Simulation summary

We ran r²SCAN+rVV10 on monoclinic Sr2Hf3S8 in C2/m and found that its Sr RMS displacement per axis at 0 K is 0.044 Å, its Hf RMS displacement per axis at 0 K is 0.035 Å and its S RMS displacement per axis at 0 K is 0.052 Å. When monoclinic CsHSeO4 in P21/c is calculated with r2SCAN, the Cs RMS displacement per axis at 0 K is 0.051 Å, the H RMS displacement per axis at 0 K is 0.130 Å, the Se RMS displacement per axis at 0 K is 0.047 Å and the O RMS displacement per axis at 0 K is 0.080 Å.